BaSiF6 (barium silicofluoride) (Fm-3m), (110) surface, 12.1 Å thick layer | optB88-vdW | computed smallest direct gap 4.813 eV
IrPdSi (F-43m) | MS-PBEl | density of states within about 0.4 eV of the Fermi level 0.359 states/eV per atom
Ir3PtAl4 (P4/mmm), (110) surface, 8.2 Å thick layer | MS-PBEl (remark: doubtful: it includes the strain energy of another functional's geometry) | surface energy 2.3 J/m²
BaCrO4 (barium chromate) (I41/amd), (110) surface, 8.3 Å thick layer | AM05 | ionization potential 6.4 eV
YAuSi (Pnma), neutral Si antisite on the Au site, 24-atom host supercell, chemical potentials taken from the elemental phases | SevenNet-l3i5 (machine-learned potential) (remark: doubtful: it relaxed to a cell whose proportions differ from the given one's by over 8%) | formation energy 0.6 eV
ZrSnO4 (I-4m2), (100) surface, 4.0 Å film | rigid-ion Morse (force field) | surface energy 1.8 J/m²
LaGa (Cmcm) | DFT (PBEsol) | computed band gap 0.0 eV
BaPb2SrO4 (Cmmm) | MACE-MPA-0 (machine-learned potential) | shear modulus (Hill average) 37.24 GPa | Young's modulus (Hill average) 96.78 GPa | highest zone-centre vibration of the computed cell 374.7 cm⁻¹ | Poisson's ratio (Hill average) 0.299 | longitudinal speed of sound in a polycrystal 4.110 km/s | transverse speed of sound in a polycrystal 2.199 km/s
MnAl3 (Fmmm) | DFT (PBEsol) | bulk modulus 127 GPa
NbW2MoTe8 (P3m1), neutral Nb antisite on the Te site (site 4 of 8), supercell of 36 atoms | r2SCAN meta-GGA | density of states within about 0.4 eV of the Fermi level 0.319 states/eV per atom
Ag2ZnSiO4 (I-4) | DFT (PBEsol) | formation energy -1.5 eV per atom
Mg2MnGaN4 (Pmn21), neutral missing N atom (site 3 of 3), supercell of 32 atoms | r2SCAN+rVV10 | net spin moment of the cell 9 μB | largest spin moment on one atom 2.327 μB
Ru2B3 (P63/mmc), Se incorporated on the B sublattice (6-fold site), 1 of 24 replaced | optB88-vdW | density of states within about 0.4 eV of the Fermi level 0.323 states/eV per atom
VCo3 (Pm-3m), Ge incorporated on the vanadium sublattice, 1 of 8 replaced | DFT-LDA | density of states within about 0.4 eV of the Fermi level 1.032 states/eV per atom
SbNSe (P21/c) | rev-vdW-DF2 (remark: doubtful) | mean electron effective mass 0.65 electron masses
KLi2Sb (Pmmn), (010) surface, 14.0 Å film | HSE06 hybrid DFT | computed smallest direct gap 1.541 eV